Calculated properties

compound, symmetry, system, functional, remark, result
(20-23) twin interface in TaN (WC type), -, -, RPBE, not checked against measurements; a lower structure may exist, E_GB 2.000 J/m²
HfIrGe, Pnma, "r2SCAN structure, axes b < a < c", r2SCAN with spin–orbit coupling, -, "ballistic-limit conductance per cross-sectional area, current crossing the (111) plane 0.353 ×10¹⁵ S/m²"
"cyclo[CH2CH2CH2CH2CH2CH2CH2CH](ads) on IrAl(110), Al/Ir-terminated", -, -, rev-vdW-DF2, this method missed its lab check, ΔE_form (ref. CH4(g) and H2(g)) 5.40 eV
hydrogen in-diffusion at Ir(100), -, "1.7 hydrogen atoms nm⁻², surface to subsurface (depth ≤ 2.15 Å), most stable site in each region, no quantum tunneling", BEEF-vdW + harmonic transition-state theory on rescaled rev-vdW-DF2 geometries and vibrations, "the real surface reconstructs, unlike this one; not fully relaxed", lg(k/s⁻¹) at 200 °C -7.5; lg(k/s⁻¹) at 300 °C -4.0; lg(k/s⁻¹) at 400 °C -1.5
bare (001) face of TiSi2 in the C54 structure (Strukturbericht notation), -, "MoO2Cl2 adsorbed on a full inhibitor layer of ethanol (bound by EtOH → C2H5O* + H*; 5.1 per nm²), less one molecule per cell,, 1.57 nm² supercell", optB88-vdW//r2SCAN+rVV10, not checked against measurements; the slab has a lower form, non-dissociative adsorption energy (negative if bound) -1.87 eV
C11b MoSi2(110) / 4 atomic planes of hcp Ti(0001) / C11b MoSi2(110) junction, -, "bottom layer first, near-coincidence cell with 3, 7 and 3 surface unit cells, strain no more than 0.6%, twist angles between neighbouring crystals' close-packed directions θ_1 = 19°, θ_2 = 19°", PBEsol + Landauer transport, "the same calculation in r2SCAN missed its lab check on sharp joins of pure metals; an idealized interface; sensitive to the cell, as the crystal has few channels", specific resistance (resistance × area) 20.9 fΩ m²; mean reflection coefficient for electrons 71.3 %; ballistic Landauer conductance per unit area 0.03404 ×10¹⁵ S/m²
gaseous MgH(NH2)⁺, -, "doublet, cation of: amidohydridomagnesium", ωB97X-D3(BJ), -, ZPE 0.767 eV; ω_min (harmonic) 193 cm⁻¹; highest harmonic vibrational frequency 3517 cm⁻¹
gas-phase reaction TaCl5 + HF → TaFCl4 + HCl, -, -, PBE0-D3(BJ), -, "modulus of the imaginary harmonic frequency of the transition structure 614 cm⁻¹; d(F-H) of the breaking bond in the transition state 1.202 Å; d(Ta-Cl) of the breaking bond in the transition state 2.616 Å; interatomic distance between chlorine and hydrogen in the transition state, for the bond that forms 1.509 Å; interatomic distance between tantalum and fluorine in the transition state, for the bond that forms 2.076 Å"
ZrO2 in the polar orthorhombic Pca2_1 structure with Sc replacing 6.25% of the cations and O vacancies on 1.56% (compensating) and 3.12% (uncompensated) of the O sites, -, "mechanically free, single Zr30Sc2O61 SQS, monodomain, long axis as 1, polarization as 3, sign of P taken from the fluorite reference", GGA-PBEsol, not checked against measurements, C11 341 GPa; C22 350 GPa; C33 339 GPa; C23 121 GPa; C13 112 GPa; C12 141 GPa
amorphous 2:2:1 indium-gallium-zinc oxide, -, "In atom (bonded to 6 O; 3.01 Å from the defect) at interstitial H (charge -1; as H on metal; nearest metals Ga at 1.7 Å, Zn at 1.7 Å, In at 3.0 Å, Ga at 3.0 Å and In at 3.2 Å)", HSE06 on r2SCAN geometries, "such values missed their lab check, which had only other elements; a learned potential made the glass; usually not the lowest form at this charge; includes a lasting rearrangement of the glass", ¹¹⁵In NQCC (C_Q) -221 MHz
reaction Ni(tmeda)Cl2* + SiH3* → Ni(tmeda)Cl* + SiH3Cl* on Ni-terminated δ-Ni2Si(100) (axes b < a < c), -, tmeda: tetramethylethylenediamine, optB88-vdW//rev-vdW-DF2, this method puts whole depositions too far uphill, ΔE_rxn (species adsorbed separately) -0.72 eV
polar orthorhombic (Pca21) HfO2 with Y on 12.5% of the cation sites and compensating vacancies on 3.12% of the O sites, -, "stress-free, one quasi-random Hf28Y4O62 cell, uniform polarization reversal with the polar and spacer layers swapping roles", GGA-PBEsol, not checked against measurements, "ΔE_sw (switching barrier) 46.2 meV per formula unit; relative energy of the reversed state (initial state = 0, dopants not redistributed) 40.5 meV per formula unit; P_sp (half the switching charge along c) 42.3 μC cm⁻²"
the reaction SiCl3I* → SiCl3* + I* on Si-terminated TaSi2(10-12), -, -, harmonic transition-state theory on r2SCAN+rVV10//rev-vdW-DF2, the same calculation in rev-vdW-DF2 missed its lab check on barriers; the surface itself rearranges, log10 of the backward rate constant in site⁻¹ s⁻¹ at 300 °C and unit coverages -2.7
monoclinic HfO2, -, "titanium dopant on a hafnium site paired with an oxygen vacancy, charge -1, spin 1/2, on the O site with 3 Hf at a mean 2.08 Å, about C1 symmetry, nucleus: O with 2 Hf at 2.02 to 2.03 Å and 1 Ti at 2.06 Å, 2.06 Å from the atom with the most spin", HSE06, -, ¹⁷O HFC principal value A_ii (lowest in magnitude) 1.68 MHz; intermediate-magnitude principal value of the ¹⁷O hyperfine tensor 6.00 MHz; principal component of A(¹⁷O) with the largest absolute value 7.72 MHz; A_iso^core(¹⁷O) -0.65 MHz
dissociative electron attachment to gas-phase Ir(O2CH) giving O2CH⁻ and Ir, -, -, r2SCAN-D4//ωB97X-D3(BJ), not checked against measurements; a ground state's spin is unsure, "E_th (thermochemical, 0 K) -0.14 eV"
a shorted capacitor of wurtzite AlN (0001) between SrO-ended SrIrO3(001) electrodes, -, "8 cation planes thick, cubic perovskite SrIrO3 strained to fit the film, abrupt single-domain model, planes counted from the interface that the polarization points away from", r2SCAN+rVV10, not checked against measurements; an electrode reconstructed, DOS at the Fermi level in cation layer 7 3.1e-05 per eV per cation; DOS at the Fermi level in cation layer 8 0.00023 per eV per cation
gas-phase reaction SiH3(NEtMe) → SiH4 + MeN=CHMe, -, -, PBE0-D3(BJ), not checked against measurements, "ΔH^‡(298 K), single step 287.8 kJ/mol; one-step entropy change on activation at 298 K and 1 bar -3 J/(mol K)"
4-monolayer WSe2 film in the AbA/BcB/CaC/AbA configuration, -, "site letters run upward through the stack, cations lowercase and anions uppercase", r2SCAN+rVV10, not checked against measurements, Γ-point valence band edge referenced to the upper vacuum level -5.149 eV; layer 1 character of the valence-band maximum (bottom layer = 1) 4 %; layer 2 character of the valence-band maximum (bottom layer = 1) 28 %; layer 3 character of the valence-band maximum (bottom layer = 1) 49 %; layer 4 character of the valence-band maximum (bottom layer = 1) 19 %; E_CBM at wave vector 0.53 × ΓK w.r.t. the vacuum above the top surface -3.869 eV
rearranged form of amorphous SiO2 with OH, -, "recoil ejection of OH from the surface, center-of-mass impulse on OH along the outward normal, with its O atom 0.31 Å below the highest atom and 1 O-Si bond to the substrate, cell area 1.45 nm², T = 0 K", r²SCAN, a learned potential made the glass; on a coarse k-mesh that may miss the band edges, theoretical pre-kick E_gap of the slab 6.51 eV
"GaN (wurtzite), Y content 4.17% of cation sites", -, "stress-free, one Ga46Y2N48 SQS, most favourable unconstrained ferroelectric reversal path identified in a cell of 48 f.u.", r²SCAN, not checked against measurements, ΔE_sw (switching barrier) 105.7 meV per formula unit
"e + MoSF → S + MoF+ + 2e (dissociative ionization, gas phase)", -, -, r2SCAN-D4//ωB97X-D3(BJ), not checked against measurements, "E_th (thermochemical, 0 K) 12.93 eV"
"H adsorbed on clean Ni(100), coverage 4.2 nm⁻²", -, 0.96 nm² surface cell, r2SCAN+rVV10, "a rebuilt layer, which a real surface needn't reach", number of broken back bonds per cell 8
"bare CoSi2(111), ending in a Si-Co-Si trilayer", -, "surface Si atom (bonded to 3 Co and 2 Si, and to O of the adsorbate; level with the adsorbate-free surface's top heavy atom; one of 2 alike) beside intact adsorbed Si(OEt)4, coverage 0.91 per nm²", RPBE ΔSCF on r2SCAN+rVV10 geometries, "its lab check passed, but had no case like this", "Si 2p3/2 core-level binding energy (CLBE, Fermi-level reference, aligned to one measured peak) 99.79 eV; binding energy offset of the silicon 2p3/2 photoemission peak from the substrate's own peak 0.29 eV"
Ni2Al3, "P-3m1, trigonal", nickel vacancy, GGA-PBEsol, the same calculation in r2SCAN missed its lab check on diffusion in compounds, "migration barrier in the basal plane 2.41 eV; basal-plane diffusion activation energy Q, E_f + E_m, stoichiometric composition at 300 °C 3.12 eV; migration barrier along c 2.62 eV; E_a of diffusion along [001], formation energy included, stoichiometric material at 300 °C 3.34 eV"
gas-phase reaction ZnCl(OH) → ZnCl + OH, -, -, a collision-limit estimate on r2SCAN-D4//PBE0-D3(BJ), not checked against measurements, log10 of the upper limit to the high-pressure-limit rate constant (s⁻¹) at 200 °C -26.1; log10 of the upper limit to the high-pressure-limit rate constant (s⁻¹) at 300 °C -18.6; log10 of the upper limit to the high-pressure-limit rate constant (s⁻¹) at 400 °C -13.3
gaseous CoOI2, -, name: diiodooxocobalt, PBE0-D3(BJ)//ωB97X-D3(BJ), "not checked against measurements; not a one-electron transition, so may not be a spectrum's first strong band; probably a little low, as the bonds to iodine come out too short", vertical detachment energy of the anion 4.50 eV
4H-SiC, P63mc, "Mo on Si's site, 4H polytype, quasi-cubic (k) Si site, neutral, 2 unpaired electrons, averaged over directions", r2SCAN + T-matrix and Boltzmann transport, this method missed its lab check; leaves out scattering by the defect's spin or reorientation, phonon thermal conductivity at 300 K and a defect density of 1 × 10¹⁷ cm⁻³ 425 W/(m K); phonon heat conductivity for 1 × 10¹⁸ defects per cubic centimetre at 300 K 398 W/(m K); phonon thermal conductivity at 300 K and a defect density of 1 × 10¹⁹ cm⁻³ 311 W/(m K); κ_latt(300 K) at a defect concentration of 1×10²⁰ cm⁻³ 171 W/(m K)
amorphous 1:2:1 indium-gallium-zinc oxide, -, "In atom (bonded to 5 O; 3.84 Å from the defect) at an O vacancy holding two H (charge +2; as one H on metal and a hydroxyl; the missing O was bonded to 1 In, 2 Ga and 1 Zn; nearest metals Ga at 1.7 Å, Ga at 2.2 Å, In at 2.4 Å, Zn at 2.5 Å and Zn at 3.6 Å)", r²SCAN, "such values missed their lab check, which had only other elements; a learned potential made the glass", ¹¹⁵In NQCC (C_Q) 242 MHz; asymmetry parameter η of the electric field gradient tensor 0.69
amorphous 1:3:6 indium-gallium-zinc oxide, -, "O atom (bonded to 1 In, 1 Ga and 2 Zn; 2.85 Å from the defect) at an O vacancy holding one H (charge -1; as H on metal; the missing O was bonded to 1 In, 2 Ga and 1 Zn; nearest metals Ga at 1.7 Å, Ga at 1.7 Å, Zn at 1.9 Å, In at 2.6 Å and Ga at 3.2 Å)", LAK on r2SCAN geometries, "such values missed their lab check; a learned potential made the glass; metals trap two of the electrons, and in HSE06 such forms are almost never as stable as charge +1", ¹⁷O C_Q 3.07 MHz
amorphous 4:2:3 indium-gallium-zinc oxide, -, "Ga atom (bonded to 4 O at 1.84 to 1.86 Å), quenched sample no. 6, free of defects", HSE06 on r2SCAN geometries, such values missed their lab check; a learned potential made the glass, gallium-71 quadrupolar coupling C_Q 16.8 MHz
gas-phase VCl3(SH) fragmentation yielding VCl3 and SH, -, -, PBE0-D3(BJ)//ωB97X-D3(BJ), not checked against measurements, dissociation energy at 0 K 2.25 eV
gas-phase reaction Al(C2H5)2F → Al(C2H5)(CH2)F + CH3, -, -, a collision-limit estimate on PBE0-D3(BJ) with Lindemann falloff, not checked against measurements, "log₁₀ k_ub (s⁻¹), upper bound at T = 300 °C and p(N2) = 100 Pa -12.0"